Relaxed structures from a DFT study of interstitial O near the interface of Al2O3 on GaN(0001)

They can include metastable forms and reference structures, such as a clean host or a free molecule. Learned potentials proposed many of the starting structures, and made any amorphous part.

A periodic cell (Al52Ga75H4N75O80, charge -2), relaxed in r2SCAN:
286
Lattice="11.4785 0 0 -0.4415 11.47 0 -0.3313 -0.3754 23.6772" pbc="T T T"
N 5.584 3.24 0.014
N 0.815 10.099 0.047
N 2.533 4.011 0.102
N 10.937 4.781 0.08
N 7.824 5.478 0.107
N 10.019 7.864 0.136
N 0.329 1.694 0.194
N 8.714 2.44 0.152
N 4.733 6.268 0.197
N 6.938 8.561 0.182
N 3.909 9.371 0.214
N 6.53 0.172 0.256
N 1.677 7.065 0.252
N 9.148 10.902 0.312
Ga 5.15 1.487 0.685
Ga 2.152 2.199 0.699
Ga 10.46 3.026 0.749
Ga 7.342 3.726 0.716
Ga 9.58 6.044 0.719
Ga 2.543 10.629 0.749
Ga 4.308 4.471 0.772
Ga 1.195 5.245 0.768
Ga 6.542 6.756 0.791
Ga 3.46 7.58 0.82
Ga 0.295 8.352 0.758
Ga 8.695 9.067 0.838
Ga 5.664 9.832 0.85
Ga 10.972 11.335 0.786
Ga 8.29 0.723 0.879
N 5.176 1.445 2.684
N 2.106 2.205 2.677
N 10.494 2.977 2.717
N 7.387 3.726 2.712
N 4.3 4.495 2.737
N 1.216 5.266 2.729
N 9.609 6.03 2.712
N 0.335 8.333 2.729
N 2.537 10.628 2.721
N 10.95 11.381 2.739
N 8.278 0.69 2.805
N 6.517 6.793 2.754
N 3.425 7.569 2.764
N 8.72 9.089 2.786
N 5.641 9.862 2.787
Ga 3.421 0.94 3.349
Ga 5.629 3.218 3.349
Ga 7.845 5.508 3.343
Ga 6.498 0.19 3.382
Ga 0.345 1.703 3.35
Ga 8.726 2.485 3.376
Ga 2.533 3.984 3.354
Ga 10.928 4.762 3.361
Ga 4.75 6.28 3.366
Ga 1.652 7.051 3.368
Ga 10.052 7.805 3.369
Ga 6.959 8.574 3.399
Ga 3.86 9.36 3.377
Ga 0.785 10.106 3.381
Ga 9.178 10.876 3.385
N 6.51 0.185 5.331
N 3.415 0.939 5.312
N 0.343 1.694 5.315
N 8.737 2.471 5.335
N 5.633 3.226 5.31
N 2.53 3.987 5.319
N 10.934 4.754 5.327
N 7.846 5.521 5.307
N 4.75 6.293 5.322
N 1.654 7.046 5.328
N 10.057 7.808 5.33
N 6.963 8.592 5.348
N 3.859 9.359 5.332
N 0.777 10.104 5.334
N 9.181 10.879 5.342
Ga 7.401 3.743 5.947
Ga 4.303 4.503 5.931
Ga 6.526 6.798 5.944
Ga 11.388 -0.085 5.984
Ga 8.287 0.681 5.96
Ga 5.177 1.448 5.958
Ga 2.096 2.207 5.976
Ga 10.507 2.968 5.972
Ga 1.215 5.266 5.978
Ga 9.606 6.026 5.962
Ga 3.419 7.569 5.952
Ga 0.338 8.322 5.979
Ga 8.743 9.091 5.971
Ga 5.629 9.87 5.96
Ga 2.533 10.63 5.975
N -0.075 -0.097 7.942
N 8.291 0.672 7.912
N 5.168 1.448 7.903
N 2.093 2.207 7.938
N 10.521 2.954 7.933
N 7.406 3.743 7.898
N 4.304 4.514 7.876
N 1.213 5.265 7.949
N 9.602 6.022 7.915
N 6.535 6.817 7.889
N 3.418 7.576 7.902
N 0.343 8.314 7.933
N 8.76 9.092 7.922
N 5.627 9.885 7.905
N 2.521 10.631 7.925
Ga 8.737 2.46 8.53
Ga 5.626 3.234 8.504
Ga 4.765 6.304 8.492
Ga 6.97 8.619 8.518
Ga 3.857 9.369 8.54
Ga 6.511 0.203 8.558
Ga 3.413 0.933 8.591
Ga 0.347 1.667 8.63
Ga 2.56 3.987 8.557
Ga 10.908 4.75 8.578
Ga 7.833 5.531 8.556
Ga 1.668 7.057 8.583
Ga 10.066 7.792 8.585
Ga 0.781 10.079 8.624
Ga 9.194 10.882 8.574
N 5.621 3.247 10.427
N 4.782 6.325 10.413
N 6.976 8.675 10.445
N 6.496 0.255 10.504
N 3.392 0.929 10.542
N 8.745 2.468 10.46
N 2.593 3.987 10.517
N 10.883 4.745 10.542
N 7.799 5.535 10.515
N 10.071 7.761 10.532
N 3.85 9.389 10.474
N 9.216 10.894 10.516
N 0.348 1.63 10.619
N 1.695 7.036 10.557
N 0.789 10.011 10.587
Ga 7.383 3.716 11.045
Ga 10.486 2.93 11.138
Ga 4.378 4.559 11.069
Ga 1.222 5.235 11.059
Ga 6.508 6.883 11.097
Ga 3.485 7.6 11.077
Ga 8.764 9.115 11.085
Ga 5.623 9.934 11.083
Ga 8.291 0.686 11.158
Ga 5.144 1.513 11.171
Ga 2.117 2.22 11.22
Ga 9.54 6.023 11.236
Ga 2.525 10.612 11.216
Ga 0.338 8.223 11.302
Ga -0.515 11.268 11.315
H 8.377 0.69 12.693
O 7.289 3.272 12.845
O 6.583 7.437 12.849
O 4.827 4.765 12.903
O 1.054 5.079 12.866
O 3.916 7.545 12.859
O 9.043 9.005 12.897
O 5.299 10.065 12.888
O 4.792 1.869 12.958
O 1.835 2.482 13.048
O 10.404 2.946 13.055
O 9.034 6.144 13.059
O -0.269 10.718 13.113
O 2.515 10.831 13.083
O 0.237 7.844 13.19
Al 8.152 7.697 13.693
Al 8.722 2.766 13.806
Al 5.605 3.259 13.764
Al 0.492 3.633 13.84
Al 5.279 8.461 13.829
Al 4.095 6.092 13.862
Al 4.112 10.994 13.97
Al 0.812 6.386 14.122
Al 10.546 9.195 14.082
Al 1.116 11.107 14.339
Al 2.838 2.378 14.528
Al 9.332 5.593 14.745
O 2.523 6.112 14.676
O 8.654 1.26 14.764
O -0.304 5.072 14.819
O 6.96 8.668 14.883
O 4.126 3.563 14.971
O 9.645 7.736 14.976
O 4.204 9.478 14.975
O 5.58 0.462 15.054
O 8.882 3.923 15.053
O 5.024 6.947 15.067
O 3.116 0.703 15.173
O 0.455 0.774 15.232
O 6.617 2.94 15.259
O 0.683 9.605 15.261
O 9.456 10.267 15.266
Al 10.18 0.514 15.407
O 1.402 3.117 15.379
O 7.371 5.91 15.407
Al 7.052 1.161 15.648
Al 7.997 9.615 16.007
Al 6.5 7.305 16.091
Al 7.476 4.264 16.213
O 0.701 6.774 16.262
Al 2.47 6.523 16.384
Al 4.548 0.843 16.529
O 9.507 5.811 16.484
O 7.284 11.068 16.63
Al 0.639 2.074 16.671
Al 4.33 3.974 16.693
Al 4.078 9.176 16.668
O 10.342 1.59 16.798
Al -0.29 5.316 16.772
Al 9.686 7.53 16.855
O 2.628 8.195 16.882
Al 0.916 8.971 16.895
O 8.023 8.161 17.073
O 6.173 1.425 17.263
O 3.823 2.373 17.267
O 5.918 4.55 17.338
O 5.364 8.082 17.345
O 3.168 5.223 17.359
O 10.699 8.83 17.544
O 4.011 10.763 17.483
O 0.031 3.749 17.596
O 8.555 3.884 17.756
Al 7.174 0.351 18.138
O 1.52 1.431 18.139
Al 9.559 2.491 18.053
O 10.595 6.335 18.276
O 1.566 9.857 18.419
O 8.487 1.259 18.775
Al 9.112 5.243 18.864
Al 3.279 2.32 18.952
Al 5.079 7.684 19.049
Al 1.51 -0.045 19.181
Al 5.885 4.638 19.166
Al 10.191 9.266 19.273
O 8.62 10.235 19.313
O 5.915 10.799 19.313
O -0.646 11.003 19.323
O 2.144 3.691 19.375
Al 2.909 5.343 19.361
O 4.64 6.01 19.385
O 1.679 6.661 19.384
O 3.77 8.831 19.428
Al 4.109 10.666 19.376
O 10.614 2.137 19.463
Al 0.309 3.451 19.469
O 3.416 0.615 19.602
Al 1.975 8.464 19.642
Al 9.847 0.496 19.681
O 4.812 3.272 19.655
O 7.516 5.174 19.741
O 10.491 4.699 19.924
Al -0.249 6.762 19.893
Al 7.126 9.672 19.903
O 9.509 7.66 19.986
O 6.479 8.094 19.964
O 0.226 8.579 20.102
O 1.611 -0.267 21.124
O 3.023 5.153 21.311
O 9.292 0.66 21.422
O 6.673 2.014 21.383
O 0.572 3.491 21.381
O 3.999 10.632 21.351
Al 5.219 2.931 21.546
O 2.086 8.649 21.492
O 3.428 2.291 21.575
O 5.758 4.745 21.574
Al 3.178 0.463 21.669
O 8.86 3.815 21.694
Al 7.544 5.091 21.734
O -0.536 6.337 21.665
O 7.304 9.71 21.667
Al 10.594 4.507 21.8
O 7.915 6.836 21.842
O 4.821 7.63 21.769
Al 9.589 7.561 21.832
O 10.11 9.434 21.758
Al 0.503 9.608 21.751
Al 8.288 2.113 21.941
Al 2.249 3.637 21.887
Al 6.619 8.042 21.917
Al 4.452 5.893 22.013
Al 3.685 9.012 22.035
Al 8.79 10.519 22.171
H -0.011 1.315 22.849
H 6.234 -0.225 22.912
H 1.317 6.702 22.908
N 3.09 0.515 23.66

A periodic cell (Al52Ga75H4N75O80), relaxed in r2SCAN:
286
Lattice="11.4785 0 0 -0.4415 11.47 0 -0.3313 -0.3754 23.6772" pbc="T T T"
N 5.609 3.252 -0.002
N 8.752 2.436 0.118
N 2.536 4.004 0.068
N 10.965 4.779 0.116
N 7.875 5.473 0.061
N 6.961 8.552 0.135
N 3.893 9.382 0.137
N 6.529 0.174 0.232
N 0.331 1.681 0.216
N 4.743 6.283 0.154
N 1.668 7.078 0.242
N 10.048 7.837 0.233
N 9.152 10.855 0.259
N 0.736 10.122 0.374
Ga 5.177 1.499 0.693
Ga 2.154 2.198 0.703
Ga 7.375 3.723 0.694
Ga 4.321 4.483 0.749
Ga 2.589 10.663 0.747
Ga 8.295 0.706 0.836
Ga 10.474 3.014 0.776
Ga 1.232 5.242 0.79
Ga 9.584 6.006 0.788
Ga 6.563 6.746 0.756
Ga 3.472 7.591 0.793
Ga 5.667 9.823 0.807
Ga 0.304 8.298 0.902
Ga 8.683 9.063 0.875
Ga 10.872 11.409 0.925
N 5.175 1.444 2.674
N 2.101 2.202 2.676
N 10.495 2.979 2.729
N 7.394 3.721 2.688
N 4.302 4.494 2.71
N 1.225 5.264 2.735
N 9.609 6.02 2.744
N 6.524 6.784 2.721
N 3.424 7.569 2.737
N 5.633 9.852 2.748
N 2.526 10.625 2.707
N 8.278 0.683 2.771
N 0.334 8.311 2.821
N 8.716 9.085 2.804
N 10.911 11.399 2.837
Ga 5.634 3.219 3.337
Ga 4.755 6.28 3.347
Ga 6.496 0.181 3.364
Ga 3.42 0.94 3.35
Ga 0.344 1.72 3.397
Ga 8.722 2.475 3.375
Ga 2.545 3.978 3.359
Ga 10.936 4.756 3.386
Ga 7.836 5.497 3.353
Ga 1.672 7.036 3.406
Ga 10.036 7.796 3.418
Ga 6.943 8.565 3.397
Ga 3.857 9.357 3.37
Ga 0.776 10.113 3.414
Ga 9.142 10.875 3.437
N 6.505 0.178 5.315
N 3.412 0.934 5.306
N 0.339 1.7 5.344
N 8.731 2.463 5.331
N 5.632 3.222 5.295
N 2.53 3.981 5.318
N 10.933 4.749 5.341
N 7.84 5.514 5.307
N 4.748 6.29 5.303
N 1.658 7.036 5.349
N 6.952 8.585 5.341
N 3.854 9.354 5.319
N 10.045 7.804 5.359
N 0.774 10.103 5.355
N 9.162 10.873 5.374
Ga 5.175 1.444 5.949
Ga 7.397 3.735 5.949
Ga 4.305 4.5 5.923
Ga 6.519 6.791 5.944
Ga 11.377 -0.086 5.998
Ga 8.27 0.679 5.976
Ga 2.098 2.201 5.986
Ga 10.496 2.965 5.99
Ga 1.216 5.255 5.992
Ga 9.599 6.017 5.973
Ga 3.424 7.565 5.954
Ga 0.334 8.316 5.991
Ga 8.726 9.083 5.99
Ga 5.621 9.866 5.96
Ga 2.535 10.626 5.98
N 8.275 0.665 7.924
N 5.163 1.446 7.895
N 2.088 2.196 7.942
N 10.505 2.949 7.948
N 7.403 3.736 7.898
N 4.301 4.509 7.865
N 9.597 6.016 7.919
N 6.529 6.81 7.888
N 3.414 7.572 7.9
N 0.336 8.309 7.942
N 8.75 9.083 7.934
N 5.618 9.877 7.907
N 2.524 10.626 7.926
N -0.087 -0.1 7.951
N 1.206 5.256 7.96
Ga 8.722 2.449 8.543
Ga 5.622 3.231 8.5
Ga 2.561 3.976 8.543
Ga 4.756 6.298 8.484
Ga 6.962 8.611 8.518
Ga 3.851 9.359 8.547
Ga 6.494 0.198 8.563
Ga 3.413 0.928 8.589
Ga 0.338 1.664 8.63
Ga 10.894 4.746 8.583
Ga 7.83 5.525 8.554
Ga 1.665 7.053 8.576
Ga 10.056 7.783 8.588
Ga 0.78 10.08 8.612
Ga 9.181 10.875 8.579
N 5.619 3.252 10.423
N 4.766 6.319 10.402
N 6.973 8.66 10.447
N 6.467 0.243 10.511
N 3.387 0.923 10.543
N 8.724 2.448 10.479
N 2.587 3.974 10.5
N 7.804 5.532 10.513
N 10.061 7.751 10.539
N 3.838 9.369 10.488
N 9.203 10.88 10.521
N 0.334 1.63 10.624
N 10.867 4.742 10.555
N 1.683 7.029 10.556
N 0.793 10.018 10.572
Ga 7.378 3.719 11.04
Ga 1.215 5.218 11.002
Ga 10.463 2.925 11.129
Ga 4.363 4.556 11.061
Ga 6.494 6.861 11.061
Ga 3.474 7.578 11.091
Ga 8.758 9.103 11.088
Ga 5.618 9.914 11.067
Ga 8.266 0.661 11.172
Ga 5.131 1.524 11.176
Ga 2.111 2.213 11.201
Ga 2.525 10.611 11.213
Ga 9.524 6.019 11.27
Ga 0.329 8.241 11.253
Ga -0.525 11.263 11.291
H 8.299 0.593 12.702
O 1.112 5.046 12.838
O 6.558 7.367 12.825
O 4.767 1.977 12.937
O 7.303 3.387 12.866
O 4.758 4.792 12.895
O 3.84 7.475 12.896
O 9.049 8.948 12.915
O 5.314 9.959 12.884
O 1.819 2.472 13.035
O 10.378 3.02 13.059
O 9.025 6.133 13.127
O -0.259 10.675 13.074
O 2.54 10.841 13.103
O 0.221 7.868 13.165
Al 5.59 3.338 13.726
Al 8.111 7.661 13.651
Al 0.489 3.602 13.771
Al 5.268 8.337 13.806
Al 8.717 2.909 13.858
Al 3.981 6.033 13.937
Al 0.826 6.392 13.936
Al 4.147 10.836 13.944
Al 10.541 9.192 14.064
Al 1.094 11.167 14.295
Al 2.817 2.433 14.522
O 8.596 1.335 14.702
O -0.303 5.247 14.817
O 2.387 6.226 14.807
O 6.948 8.605 14.848
Al 9.334 5.739 14.903
O 5.477 0.462 14.995
O 4.076 3.664 14.972
O 5.073 6.82 15.047
O 4.204 9.365 14.973
O 0.32 0.83 15.059
O 9.678 7.628 15.099
O 2.973 0.792 15.238
O 6.608 2.99 15.221
O 8.982 4.004 15.169
O 9.409 10.226 15.194
Al 10.066 0.487 15.323
O 1.316 3.169 15.348
O 0.682 9.684 15.273
Al 6.976 1.171 15.565
O 7.531 5.933 15.594
Al 7.939 9.624 15.952
Al 6.494 7.291 16.106
Al 7.476 4.215 16.267
Al 4.457 0.845 16.497
Al 0.551 1.931 16.547
O 7.251 11.109 16.518
Al -0.2 5 16.616
Al 2.359 6.485 16.562
Al 4.357 3.999 16.695
Al 4.022 9.123 16.669
O 10.253 1.374 16.817
O 9.705 5.816 16.936
O 2.494 8.222 16.921
Al 0.909 9.218 16.949
O 0.714 6.381 17.021
Al 9.637 7.612 17.008
O 7.965 8.232 17.064
O 6.134 1.425 17.194
O 3.823 2.414 17.275
O 5.943 4.564 17.334
O 5.314 8.028 17.316
O 3.261 5.237 17.427
O 3.948 10.737 17.406
O -0.086 3.476 17.483
O 10.724 8.929 17.52
O 8.512 3.803 17.759
O 1.368 1.254 17.951
Al 9.596 2.447 18.025
Al 7.196 0.39 18.059
O 1.569 9.918 18.519
Al 9.078 5.339 18.68
O 8.494 1.246 18.805
Al 3.522 2.4 19.014
O 9.689 7.173 19.002
Al 5.131 7.693 19.047
Al 5.957 4.679 19.15
O 8.605 10.23 19.134
Al 1.571 0.07 19.173
O 5.899 10.828 19.198
O 2.192 3.621 19.32
Al 10.075 9.125 19.289
Al 4.107 10.69 19.294
Al 0.352 3.414 19.361
O 10.743 4.911 19.402
Al 2.984 5.299 19.361
O 4.706 6.024 19.423
O 3.804 8.832 19.354
O 3.493 0.686 19.465
O 10.647 2.097 19.487
O 1.748 6.607 19.471
Al 2.02 8.407 19.541
Al 9.871 0.444 19.683
O 4.925 3.322 19.669
O 7.571 5.19 19.709
O -0.578 10.819 19.717
Al -0.145 6.606 19.78
O 6.559 8.132 19.908
Al 7.106 9.762 19.862
O 0.151 8.409 20
O 1.734 0 21.043
O 9.526 9.034 21.215
Al 0.52 9.845 21.158
O 0.57 3.613 21.287
O 3.08 5.124 21.281
O 2.075 8.859 21.304
O 4.037 10.694 21.282
O 9.312 0.576 21.411
O 6.743 2.078 21.378
O 3.503 2.339 21.531
O 10.773 6.264 21.516
Al 5.298 2.983 21.605
O 8.981 3.816 21.579
O 5.821 4.784 21.581
O 7.109 9.849 21.64
Al 3.285 0.537 21.689
Al 7.611 5.096 21.669
O 4.822 7.676 21.702
O 7.958 6.859 21.754
Al 8.366 2.088 21.9
Al 2.263 3.645 21.857
Al 10.624 4.484 21.906
Al 6.636 8.094 21.856
Al 3.679 9.073 21.949
Al 4.493 5.923 21.966
Al 9.596 7.478 22.059
Al 8.749 10.396 22.104
O -0.214 9.712 22.719
H 6.244 -0.233 22.888
H -0.04 1.225 22.875
H 1.282 6.747 22.9
N 3.113 0.539 23.646

A periodic cell (Al52Ga75H4N75O80, charge -1, net moment 1 μB), relaxed in r2SCAN:
286
Lattice="11.4785 0 0 -0.4415 11.47 0 -0.3313 -0.3754 23.6772" pbc="T T T"
N 5.582 3.243 0.004
N 8.727 2.429 0.117
N 2.524 4.013 0.079
N 10.939 4.77 0.134
N 7.843 5.45 0.076
N 0.839 10.025 0.073
N 6.523 0.166 0.248
N 0.34 1.726 0.243
N 4.732 6.273 0.173
N 1.677 7.045 0.239
N 10.017 7.821 0.216
N 6.948 8.537 0.162
N 3.917 9.372 0.198
N 9.121 10.831 0.278
Ga 5.162 1.484 0.678
Ga 2.163 2.199 0.697
Ga 7.347 3.703 0.701
Ga 2.584 10.652 0.747
Ga 10.942 11.341 0.709
Ga 8.3 0.688 0.831
Ga 10.453 2.999 0.783
Ga 4.307 4.475 0.756
Ga 1.212 5.229 0.798
Ga 9.558 5.991 0.79
Ga 6.55 6.735 0.764
Ga 3.469 7.583 0.812
Ga 0.303 8.307 0.795
Ga 5.682 9.822 0.84
Ga 8.669 9.062 0.87
N 5.18 1.434 2.675
N 2.113 2.199 2.677
N 10.489 2.966 2.736
N 7.389 3.711 2.7
N 4.298 4.488 2.722
N 1.218 5.256 2.743
N 9.605 6.009 2.747
N 6.521 6.776 2.735
N 0.337 8.313 2.743
N 2.538 10.622 2.708
N 10.946 11.364 2.708
N 8.285 0.676 2.774
N 3.425 7.561 2.753
N 8.718 9.069 2.804
N 5.645 9.846 2.778
Ga 3.427 0.935 3.347
Ga 0.347 1.68 3.337
Ga 5.63 3.208 3.338
Ga 6.508 0.178 3.367
Ga 8.719 2.464 3.375
Ga 2.54 3.971 3.361
Ga 10.931 4.741 3.384
Ga 7.832 5.488 3.356
Ga 4.753 6.271 3.355
Ga 1.66 7.039 3.383
Ga 10.049 7.792 3.387
Ga 6.954 8.555 3.404
Ga 3.863 9.351 3.37
Ga 0.778 10.104 3.367
Ga 9.181 10.869 3.375
N 6.512 0.173 5.321
N 3.417 0.927 5.307
N 0.341 1.681 5.309
N 8.733 2.456 5.335
N 5.634 3.216 5.302
N 2.53 3.976 5.322
N 10.934 4.74 5.341
N 7.843 5.506 5.314
N 4.75 6.283 5.313
N 1.655 7.034 5.335
N 10.056 7.795 5.34
N 3.858 9.348 5.323
N 0.776 10.093 5.325
N 9.179 10.868 5.336
N 6.96 8.577 5.351
Ga 5.18 1.437 5.95
Ga 4.306 4.492 5.925
Ga 6.524 6.785 5.949
Ga 3.422 7.559 5.947
Ga 8.285 0.666 5.961
Ga 2.094 2.191 5.97
Ga 10.504 2.95 5.973
Ga 7.401 3.727 5.951
Ga 1.215 5.253 5.984
Ga 9.603 6.013 5.966
Ga 0.338 8.314 5.98
Ga 8.74 9.082 5.97
Ga 5.628 9.86 5.957
Ga 2.532 10.618 5.967
Ga 10.943 11.373 5.979
N -0.081 -0.107 7.94
N 8.286 0.657 7.917
N 5.167 1.441 7.897
N 2.088 2.191 7.934
N 10.513 2.942 7.938
N 7.408 3.73 7.904
N 4.306 4.504 7.87
N 9.601 6.012 7.918
N 6.535 6.804 7.895
N 3.417 7.566 7.897
N 0.34 8.304 7.937
N 8.759 9.08 7.923
N 5.624 9.873 7.907
N 2.523 10.619 7.918
N 1.209 5.253 7.957
Ga 8.732 2.441 8.539
Ga 5.627 3.225 8.502
Ga 2.563 3.971 8.539
Ga 4.761 6.294 8.485
Ga 6.971 8.608 8.515
Ga 3.855 9.355 8.538
Ga 6.503 0.194 8.558
Ga 3.414 0.921 8.581
Ga 0.34 1.656 8.625
Ga 10.898 4.739 8.579
Ga 7.837 5.52 8.559
Ga 1.669 7.048 8.575
Ga 10.06 7.779 8.586
Ga 0.782 10.074 8.611
Ga 9.189 10.868 8.578
N 5.625 3.249 10.426
N 4.774 6.318 10.405
N 6.981 8.661 10.447
N 6.475 0.246 10.508
N 3.39 0.916 10.537
N 8.735 2.443 10.477
N 2.594 3.971 10.499
N 7.811 5.529 10.522
N 10.065 7.747 10.54
N 3.845 9.368 10.478
N 9.211 10.877 10.525
N 0.337 1.624 10.621
N 10.87 4.737 10.555
N 1.69 7.024 10.558
N 0.794 10.011 10.574
Ga 7.388 3.713 11.043
Ga 1.219 5.211 11.007
Ga 10.471 2.921 11.142
Ga 4.371 4.554 11.064
Ga 6.503 6.863 11.072
Ga 3.482 7.58 11.089
Ga 8.766 9.101 11.099
Ga 5.623 9.916 11.064
Ga 8.273 0.66 11.178
Ga 5.132 1.521 11.174
Ga 2.114 2.207 11.194
Ga 2.529 10.603 11.21
Ga 9.531 6.017 11.284
Ga 0.333 8.232 11.261
Ga -0.517 11.258 11.305
H 8.304 0.596 12.709
O 1.105 5.033 12.839
O 6.578 7.382 12.832
O 4.746 1.983 12.936
O 7.313 3.366 12.864
O 4.784 4.799 12.896
O 3.872 7.501 12.889
O 9.064 8.956 12.925
O 5.319 9.988 12.877
O 1.827 2.457 13.024
O 10.395 3.009 13.074
O 9.043 6.139 13.141
O -0.253 10.683 13.094
O 2.543 10.816 13.093
O 0.228 7.851 13.163
Al 5.601 3.332 13.736
Al 8.129 7.668 13.673
Al 0.512 3.59 13.794
Al 5.29 8.375 13.814
Al 8.727 2.914 13.88
Al 4.02 6.06 13.923
Al 0.836 6.38 13.947
Al 4.148 10.874 13.95
Al 10.554 9.184 14.096
Al 1.116 11.123 14.319
Al 2.862 2.397 14.489
O 8.646 1.341 14.733
O -0.28 5.232 14.839
O 2.423 6.21 14.77
Al 9.352 5.757 14.933
O 6.961 8.624 14.852
O 5.519 0.486 14.979
O 4.109 3.639 14.966
O 4.241 9.407 14.976
O 0.4 0.785 15.148
O 5.081 6.852 15.058
O 9.675 7.647 15.112
O 3.038 0.743 15.2
O 6.644 2.99 15.213
O 8.978 4.031 15.171
O 9.43 10.245 15.221
O 1.378 3.131 15.339
O 0.672 9.623 15.272
Al 10.127 0.502 15.364
Al 7.011 1.175 15.575
O 7.53 5.957 15.609
Al 7.957 9.634 15.962
Al 6.499 7.321 16.13
Al 7.462 4.24 16.266
Al 4.494 0.851 16.494
Al 2.406 6.524 16.517
O 7.243 11.105 16.518
Al 0.629 1.966 16.613
Al 4.328 3.998 16.697
Al -0.167 5.085 16.653
Al 4.047 9.163 16.672
O 10.322 1.449 16.825
O 9.722 5.852 16.947
O 0.73 6.525 16.906
O 2.556 8.242 16.856
Al 0.915 9.107 16.951
Al 9.631 7.64 17.073
O 7.958 8.242 17.073
O 6.137 1.432 17.186
O 3.802 2.401 17.242
O 5.914 4.566 17.324
O 5.318 8.062 17.342
O 3.221 5.242 17.411
O 3.955 10.764 17.43
O 0.002 3.55 17.479
O 10.732 8.926 17.578
O 8.509 3.856 17.742
Al 9.567 2.493 18
Al 7.169 0.368 18.058
O 1.486 1.349 18.09
O 1.542 9.873 18.498
O 8.459 1.287 18.714
Al 9.061 5.367 18.703
Al 3.365 2.369 18.954
O 9.689 7.193 19.03
Al 5.887 4.682 19.147
Al 5.092 7.73 19.076
Al 1.456 -0.026 19.202
O 8.551 10.25 19.165
O 5.887 10.841 19.227
O 2.141 3.685 19.335
Al 4.106 10.698 19.333
Al 0.317 3.467 19.37
O 10.738 4.966 19.394
Al 2.931 5.346 19.372
O 4.655 6.056 19.413
O 3.751 8.854 19.406
Al 10.101 9.246 19.374
O 10.567 2.201 19.476
O 1.671 6.676 19.468
O -0.687 10.988 19.465
Al 9.79 0.52 19.649
O 3.564 0.711 19.573
O 4.803 3.348 19.636
O 7.521 5.177 19.7
Al 1.946 8.484 19.682
Al -0.189 6.674 19.85
O 6.52 8.163 19.939
Al 7.088 9.79 19.938
O 0.125 8.528 20.216
O 1.808 -0.223 21.006
O 9.399 8.915 21.21
O 9.143 0.624 21.333
O 6.681 2.142 21.35
O 0.532 3.619 21.305
O 3.024 5.17 21.298
O 4.065 10.657 21.329
O 10.719 6.241 21.545
O 2.107 8.715 21.485
Al 3.297 0.522 21.612
O 3.435 2.353 21.563
Al 5.21 2.994 21.559
O 8.938 3.82 21.586
O 5.753 4.777 21.566
Al 7.542 5.051 21.664
O 4.832 7.664 21.737
Al 0.613 9.763 21.742
O 7.115 9.867 21.702
O 7.86 6.798 21.77
Al 8.294 2.099 21.897
Al 2.225 3.669 21.866
Al 10.581 4.466 21.93
Al 6.631 8.113 21.88
Al 4.458 5.932 21.987
Al 9.483 7.404 22.049
Al 3.722 9.056 22.016
Al 8.861 10.427 22.086
O 10.687 10.771 22.183
H 6.254 -0.275 22.906
H -0.028 1.274 22.903
H 1.346 6.698 22.896
N 3.101 0.525 23.628
